zinc-blende beryllium polonide (F4̄3m, No. 216) / DFT-r2SCAN / incompressibility 51 GPa
(101̄) Sb₄As₂Se₃ surface (C2/m, No. 12) / r²SCAN+rVV10 / E_vac − E_VBM 4.74 eV